{"formula": "elementary step C₂H₅* + * → CH₃CH* + H* on Rh(111)", "xc": "optB88-vdW//rev-vdW-DF2", "remark": "the same calculation in rev-vdW-DF2 missed its lab check", "E_TS − E_IS, with the adsorbed reactant as initial state [eV]": 0.41}
{"formula": "Ta(110) bearing 4.9 terrace Cl per nm²", "case": "etch step *TaCl3 + *Cl → TaCl4(g) (the Ta is an adatom, and takes Cl from the terrace), 1.23 nm^2 surface supercell", "xc": "r2SCAN+rVV10", "remark": "not checked against measurements; the product is barely a minimum", "reaction energy with the adsorbed products as the final state [eV]": 0.46}
{"formula": "La:Hf₀.₅Zr₀.₅O₂ in the antipolar Pbca phase, 6.25 cation% La, with compensating V_O on 1.56% of O sites", "case": "epitaxially strained to the (001) plane of the polar phase at +1% biaxial strain, in its own lowest-energy orientation, single Hf₁₅Zr₁₅La₂O₆₃ SQS", "xc": "PBEsol", "remark": "not checked against measurements", "total energy relative to the ferroelectric orthorhombic (Pca2_1) film [meV per formula unit]": -10.5}
{"formula": "NH₂-adsorbed hydroxylated m-HfO₂ (1̄11) surface, 2.3 bridging and 2.3 terminal OH groups/nm²", "case": "molecular adsorption, coverage 0.76 nm⁻²", "xc": "r2SCAN+rVV10", "adsorbate net charge from Bader analysis [e]": -0.01, "adsorption-induced vacuum level shift [eV]": -0.30, "absolute Hirshfeld spin moment of the adsorbate [Bohr magnetons]": 0.86}
{"formula": "elementary step AlF₃* + * → AlF₂* + F* on Ir(111)", "xc": "RPBE//rev-vdW-DF2", "E_TS − E_IS, with the adsorbed reactant as initial state [eV]": 1.06, "transition-state energy referenced to the vapor-phase reactant [eV]": 0.58}
{"formula": "Al2O3 on cation-terminated In0.5Ga0.5As(001)", "case": "O atom (bonded to 3 Al at 1.77 to 1.80 Å; 5.1 Å into the amorphous Al2O3 from the interface) in a stack", "xc": "r2SCAN ΔSCF on HSE06 geometries", "remark": "atoms' shifts narrowly missed their lab check; one small model of the interface; the alloy is an ordered stand-in", "O 1s BE shift (reference: mean peak position inside the amorphous Al₂O₃ film) [eV]": 0.39}
{"formula": "Si (elemental silicon)", "case": "interstitial Ti atom (Tiᵢ), charge +1, spin 3/2, about Td symmetry, nucleus: Ti with 10 Si at 2.47 to 2.77 Å, part of the defect and with the most spin", "xc": "HSE06", "remark": "not checked against measurements", "e²qQ/h of ⁴⁷Ti [MHz]": 0.00}
{"formula": "monoclinic zirconium oxide", "sg": "P2₁/c, no. 14", "case": "Ta on the Zr site (Ta_Zr), charge +1, atom: O with 1 Ta at 1.94 Å and 2 Zr at 2.15 to 2.23 Å, 1.9 Å from the defect", "xc": "HSE06 ΔSCF on r2SCAN geometries", "remark": "such values missed their lab check", "ΔE_B(O 1s) relative to the same site in the perfect lattice [eV]": 0.66, "O 1s core-level shift with respect to the site-averaged pristine bulk value [eV]": 0.41}
{"formula": "transition state in the aqueous cleavage of the Si-O bond of Si(CH3)2F-OSiH3 (a cluster model of a low-k organosilicate) by HF with H3O⁺", "case": "3 further explicit waters, etchant at 1 mol/L, its parts already together, direct path with no adduct; at this point: Si-F forms, Si-O breaks and 3 H transfers", "xc": "ωB97M-V/SMD//B3LYP-D4", "Wiberg bond order between the central Si and the leaving O": 0.56, "partial charge on the central Si from IAO population analysis [e]": 1.72, "IAO charge on the leaving O [e]": -0.98, "Wiberg bond index of the forming Si–F bond": 0.24}
{"formula": "gaseous Pd(PF3)3", "case": "name: tris(trifluorophosphine)palladium", "xc": "r2SCAN-D4//ωB97X-D3(BJ)", "remark": "not checked against measurements", "ionisation energy (vertical) [eV]": 9.38, "adiabatic ionization energy [eV]": 8.29, "VEA [eV]": 1.13, "electron affinity E(optimized neutral) − E(optimized anion) [eV]": 1.60, "vertical detachment energy of the anion [eV]": 1.92}
{"formula": "the gas-phase reaction TaF4(OiPr) → TaF4 + OiPr", "xc": "PBE0-D3(BJ)", "remark": "not checked against measurements", "ΔH_diss(298 K) of the bond [kJ/mol]": 436.4, "reaction entropy at a temperature of 298 K and a pressure of 1 bar [J/(mol K)]": 165}
{"formula": "amorphous InGaZnO₄ with a low mass density of 5.24 g cm⁻³", "case": "O atom (neighbours Ga at 1.90 Å (which has 4 O), Ga at 1.93 Å (5 O), In at 2.06 Å (4 O); 2.32 Å from the defect) at an O vacancy (charge +2; the missing O was bonded to 1 In, 1 Ga and 1 Zn; nearest metals Ga at 2.1 Å, In at 2.4 Å, Zn at 2.4 Å, Zn at 2.8 Å and In at 3.2 Å)", "xc": "HSE06 ΔSCF on r2SCAN geometries", "remark": "not checked against measurements; a learned potential made the glass; without the cell's charged background, about 0.2 eV higher per unit of positive charge", "E_B(O 1s) − ⟨E_B(O 1s, defect-free film)⟩ [eV]": 0.43}
{"formula": "substrate-free GeO₂ film (tetragonal rutile, P42/mnm) with (101) orientation and 3 layers of cations", "case": "pristine surface", "xc": "r2SCAN+rVV10", "remark": "not checked against measurements; it may have no barrier to the lower form; only metastable", "surface stress f along the 4.40 Å cell axis (f > 0 for tension) [N/m]": -0.90, "surface stress in the in-plane direction orthogonal to the 4.40 Å edge of the surface cell (positive values tensile) [N/m]": -0.45, "absolute in-plane shear surface stress parallel to the 4.40 Å cell edge [N/m]": 0.00}
{"formula": "Si₄O₅N₂/Si(001)", "case": "O atom (bonded to 2 Si at 1.63 to 1.64 Å with an angle of 139°; 2.6 Å from the defect's centre; 1.4 Å into the amorphous Si4O5N2 from the interface) at an O vacancy (charge 0; 1.3 Å into the amorphous Si4O5N2 from the interface) in a stack", "xc": "r2SCAN ΔSCF on HSE06 geometries", "remark": "atoms' shifts narrowly missed their lab check; one small model of the interface", "ΔE_B(O 1s) relative to the same atom in the defect-free system [eV]": -0.28}
{"formula": "gaseous Al(N(CH3)2)2(CH3)", "xc": "PBE0-D3(BJ)", "dipole moment (magnitude) [D]": 0.15, "E(HOMO) [eV]": -5.85, "computed H-L gap [eV]": 5.51, "zero-point energy, E_ZPE [kJ/mol]": 526.1, "S° at 298 K [J/(mol K)]": 458}
{"formula": "monoclinic Hf₀.₂₅Zr₀.₇₅O₂, space group P21/c, doped with yttrium (12.5% of cation sites) and containing 3.12% compensating oxygen vacancies", "case": "zero pressure, one Zr₂₁Hf₇Y₄O₆₂ SQS", "xc": "r2SCAN+rVV10", "remark": "not checked against measurements", "⟨ε_∞⟩": 4.64}